{"formula": "4H-SiC", "case": "Ti dopant on a Si site neighboring a Si-on-C antisite defect (TiSi–SiC), 4H polytype, charge -1, Cs but nearly C3v symmetry", "xc": "DFT-r2SCAN", "mean distance from Si to 3 Si neighbours (for the defect's Si) [Å]": 2.169, "net spin moment [μB]": 1}